First-principles data

Q: What does PBEsol ΔSCF on r²SCAN+rVV10 geometries give for a C atom (in C5H7HfO2; bonded to H, 2 C and Hf; one of 5 alike) of the adsorbed product of the step O-Hf(C5H5)(NMe2)(OH)* + H2O → O-Hf(C5H5)(OH)2* + HNMe2 (earlier: HfCp(NMe2)3 binds at O-H and loses NMe2 as HNMe2, then H2O replaces the grafted group's NMe2 with OH, releasing HNMe2) on low-cristobalite SiO₂ (101) facet terminated by single silanols at 4.9/nm² (θ = 0.61 nm⁻²) (remark: its lab check passed, but had no case like this; the product may have lower forms)?
A: The C 1s XPS peak position on a binding-energy scale zeroed at the adsorbate-free surface's vacuum level and calibrated with one measured line is 290.54 eV.